gaseous Pd(dmae)2, dmae: 2-dimethylaminoethoxo; PBE0-D3(BJ); R(Pd-O), central atom-ligand 1.988 angstrom; R(Pd-N), central atom-ligand 2.057 angstrom; partial charge on the central Pd from IAO population analysis 0.73 e; Bader charge of the central Pd atom 0.80 e
gaseous Pd(thd)2, thd: 2,2,6,6-tetramethyl-3,5-heptanedionato; PBE0-D3(BJ); R(Pd-O), central atom-ligand 1.972 angstrom; partial charge on the central Pd from IAO population analysis 0.88 e; Bader charge of the central Pd atom 1.00 e